## PbBPO5 (space group P3121), neutral P interstitial, 24-atom cell
r²SCAN+rVV10 results
net spin magnetic moment per cell: 1 μB
maximum local spin moment: 0.144 μB

## Ni4CuSe8 (space group F-43m, no. 216)
SevenNet-0 (machine-learned potential) results
ΔH_f: -0.26 eV per atom